First-principles data

tetragonal P4mm PbTiO3(001) slab between two Ru-terminated RuAl(001) contacts held at the same potential, 16 cation planes thick, ending in TiO2 below and PbO above, CsCl-type RuAl strained to fit the film, abrupt single-domain model, polarized toward the top interface by PBEsol on r2SCAN+rVV10 geometries (remark: not checked against measurements; the electrode is strained by up to 8.0%) -> out-of-plane electric field E_film (negative if opposed to the polarization P) -0.6 MV/cm
(001)-oriented polar orthorhombic Hf0.5Zr0.5O2 film (space group Pca2_1) between two short-circuited RuAl(110) electrodes, 8 cation planes thick, ordered alloy, CsCl-type RuAl strained to the film, abrupt single-domain model, polarization referenced to cubic fluorite, 1/2 F added per outermost cation at the top interface, P pointing away from the top interface by RPBE on r2SCAN+rVV10 geometries (remark: not checked against measurements) -> out-of-plane electric field E_film (negative if opposed to the polarization P) 1.1 MV/cm
a shorted capacitor of polar (Pca21) Hf0.5Zr0.5O2 (001) on Ti-ended TiN(111) and under Pd(111), 8 cation planes thick, ordered alloy, rock-salt TiN and fcc Pd strained to fit the film, abrupt single-domain model, polarization counted from cubic fluorite, polarized toward the top interface by LDA on r2SCAN+rVV10 geometries (remark: not checked against measurements; the top electrode is strained by up to 5.4%) -> out-of-plane electric field E_film (negative if opposed to the polarization P) 11.7 MV/cm
ferroelectric o-phase (Pca21) ZrO2 (001) layer between two grounded W (110) contacts, 8 cation planes thick, bcc W strained to fit the film, abrupt single-domain model, polarization counted from cubic fluorite, with 1 O removed for each outermost cation at its top interface, polarized away from the top interface by PBEsol on r2SCAN+rVV10 geometries (remark: not checked against measurements) -> out-of-plane electric field E_film (negative if opposed to the polarization P) 3.3 MV/cm
ferroelectric o-phase (Pca21) Hf0.5Zr0.5O2 (001) layer between two grounded Mo (110) contacts, thickness 8 cation planes, ordered alloy, bcc Mo electrodes strained onto the film, abrupt single-domain, P with respect to cubic fluorite, top interface with its first electrode layer replaced by Ru, P directed away from the top by LDA on r2SCAN+rVV10 geometries (remark: not checked against measurements) -> out-of-plane electric field E_film (negative if opposed to the polarization P) -2.1 MV/cm